First-principles data

r²SCAN gives Nb3Pd4C3 (P-3) a formation energy per atom of -0.25 eV per atom.